formation of [Co(CH$_{4}$N$_{2}$O)(H$_{2}$O)$_{5}$]²⁺ from [Co(H$_{2}$O)$_{6}$]²⁺ and CH$_{4}$N$_{2}$O in aqueous solution with release of H$_{2}$O, ligand, in any protonation state: urea / ωB97M-V/SMD//B3LYP-D4 with 12 explicit outer waters (remark: this method missed its lab check; the method's mean absolute error on like measurements is 1.8 log units; a structure keeps a stray imaginary mode) / base-10 logarithm of the binding constant K at 25 °C: 1.9 / standard Gibbs free energy change for the reaction at 25 °C: -10.8 kJ/mol
ligand substitution [Ga(CH$_{3}$N$_{5}$)(OH)(H$_{2}$O)$_{4}$]²⁺ + CH$_{2}$N$_{5}$⁻ ⇄ [Ga(CH$_{3}$N$_{5}$)$_{2}$(OH)$_{2}$(H$_{2}$O)$_{2}$]⁺ + H$_{2}$O in aqueous medium, ligand, in any protonation state: 5-aminotetrazolate / ωB97M-V/SMD//B3LYP-D4 with 12 explicit outer waters (remark: this method missed its lab check; the method's mean absolute error on like measurements is 1.8 log units; a structure keeps a stray imaginary mode) / base-10 logarithm of the binding constant K at 25 °C: 2.9 / standard Gibbs free energy change for the reaction at 25 °C: -16.7 kJ/mol
ligand exchange [Pd(H$_{2}$O)$_{4}$]²⁺ + C$_{2}$H$_{4}$NO$_{2}$⁻ ⇄ [Pd(C$_{2}$H$_{4}$NO$_{2}$)(H$_{2}$O)$_{2}$]⁺ + 2 H$_{2}$O in aqueous medium, ligand, in any protonation state: glycinate / ωB97M-V/SMD//B3LYP-D4 with 12 explicit outer waters plus a DLPNO-CCSD(T) correction found without them (remark: the same calculation in ωB97M-V/SMD missed its lab check; the method's mean absolute error on like measurements is 2.3 log units; a structure keeps a stray imaginary mode) / base-10 logarithm of the binding constant K at 25 °C: 18.3
ligand exchange [Ru(H$_{2}$O)$_{6}$]²⁺ + C$_{5}$H$_{7}$O$_{2}$⁻ ⇄ [Ru(C$_{5}$H$_{7}$O$_{2}$)(H$_{2}$O)$_{4}$]⁺ + 2 H$_{2}$O in aqueous medium, ligand, in any protonation state: acetylacetonate / ωB97M-V/C-PCM//B3LYP-D4 with no outer waters (remark: the same calculation in ωB97M-V/SMD missed its lab check; a structure keeps a stray imaginary mode) / base-10 logarithm of the binding constant K at 25 °C: 22.7
[Al(H$_{2}$O)$_{6}$]³⁺ + CH$_{4}$N$_{2}$O ⇌ [Al(CH$_{4}$N$_{2}$O)(H$_{2}$O)$_{5}$]³⁺ + H$_{2}$O in water, ligand, in any protonation state: urea / ωB97M-V/SMD//B3LYP-D4 with 12 explicit outer waters (remark: this method missed its lab check; the method's mean absolute error on like measurements is 1.8 log units) / base-10 logarithm of the binding constant K at 25 °C: 0.6 / standard Gibbs free energy change for the reaction at 25 °C: -3.2 kJ/mol
[Co(H$_{2}$O)$_{6}$]³⁺ + C$_{3}$H$_{4}$N$_{2}$ ⇌ [Co(C$_{3}$H$_{4}$N$_{2}$)(H$_{2}$O)$_{5}$]³⁺ + H$_{2}$O in water, ligand, in any protonation state: imidazole / PBE0-D3(BJ)/SMD//B3LYP-D4 with no outer waters (remark: the same calculation in ωB97M-V/SMD missed its lab check; the method's mean absolute error on like measurements is 8.8 log units; a ligand is largely a radical, so the oxidation state is only formal; a species may have a lower form) / base-10 logarithm of the binding constant K at 25 °C: 15.9
reaction [Cu(C$_{6}$H$_{4}$O$_{2}$)(H$_{2}$O)$_{2}$] + C$_{6}$H$_{4}$O$_{2}$²⁻ ⇌ [Cu(C$_{6}$H$_{4}$O$_{2}$)$_{2}$]²⁻ + 2 H$_{2}$O in aqueous solution, ligand, in any protonation state: catecholate / PBE0-D3(BJ)/SMD//B3LYP-D4 with no outer waters (remark: the same calculation in ωB97M-V/SMD missed its lab check; the method's mean absolute error on like measurements is 8.8 log units; a ligand is largely a radical, so the oxidation state is only formal) / base-10 logarithm of the binding constant K at 25 °C: 28.7
the aqueous equilibrium [In(C2O4)(H2O)4]⁺ + C2O4²⁻ ⇌ [In(C2O4)2(H2O)2]⁻ + 2 H2O, ligand, in any protonation state: oxalate / ωB97M-V/C-PCM//B3LYP-D4 with no outer waters (remark: the same calculation in ωB97M-V/SMD missed its lab check) / base-10 logarithm of the binding constant K at 25 °C: 27.7